Simulation summary

PBE+D3(BJ) gives Ge2Se3S (space group Cm) an electron effective mass m* of 0.47 m0. BLYP gives Bi2Li9Sb (space group Immm) (remark: doubtful) an electron effective mass m* of 0.36 m0. DFT (r2SCAN) gives In3AlP2As2 (space group P1) an electron effective mass m* of 0.08 m0. PBE+D3(BJ) gives GaAlIn2S3Se (space group Pm) an electron effective mass m* of 0.38 m0. DFT-PBE predicts that Y3LiS3TeSe (space group P-6) (remark: doubtful) has an electron effective mass m* of 0.60 m0. TPSS gives ZnBe2Cd2Mg3S8 (space group P2) an electron effective mass m* of 0.24 m0. DFT-PBE predicts that GaIn2Al2P5 (space group Pm) has an electron effective mass m* of 0.14 m0. DFT-PBE predicts that Pb2SnGeCl8 (space group Pm) (remark: doubtful) has an electron effective mass m* of 1.07 m0. r2SCAN+rVV10 gives a 2D sheet of r-boron nitride (number of layers: 1) an electron effective mass m* of 0.94 m0. rSCAN predicts that yttrium chloride (space group C2/m) (remark: doubtful) has an electron effective mass m* of 1.23 m0. LAK gives TiSnSrBaO6 (space group Pmm2) an electron effective mass m* of 0.62 m0. PBE+D3(BJ) gives SnHf2S6 (space group C2/m) (remark: doubtful) an electron effective mass m* of 0.62 m0. rev-vdW-DF2 gives Ga2ScAl3B2N8 (space group Cm) an electron effective mass m* of 0.77 m0. DFT-PBEsol predicts that Ta2LiNaO6 (space group R3) (remark: doubtful) has an electron effective mass m* of 0.84 m0. DFT-PBE predicts that Sc4Al3N7 (space group C2/m) (remark: doubtful) has an electron effective mass m* of 0.35 m0. DFT (LDA) gives ZrPtS2Se2 (space group Pm) (remark: doubtful) an electron effective mass m* of 0.58 m0. DFT-PBEsol gives Au2AgCuLi4O4 (space group Fmm2) an electron effective mass m* of 0.44 m0. DFT (LDA) predicts that CdPSe3 (space group R-3) has an electron effective mass m* of 0.16 m0. DFT-PBE gives PdNi2Cs2Se4 (space group C2/m) an electron effective mass m* of 0.96 m0. rev-vdW-DF2 gives W2SSe3 (space group C2/m) (remark: doubtful) an electron effective mass m* of 0.50 m0. DFT (r2SCAN) predicts that a 2D sheet of tin monoxide (remark: doubtful: it relaxed to a cell whose proportions differ from the given one's by over 8%) has an electron effective mass m* of 0.50 m0. r2SCAN+rVV10 predicts that a 2D sheet of 2H-tungsten ditelluride (space group P63/mmc) (number of layers: 1) has an electron effective mass m* of 0.30 m0. r2SCAN+D3(BJ) gives a 2D sheet of BiSbSeTe2 (space group C2/m) (2-layer) an electron effective mass m* of 0.10 m0. PBE+D3(BJ) gives Sn3GeS8 (space group I-42m) an electron effective mass m* of 0.19 m0.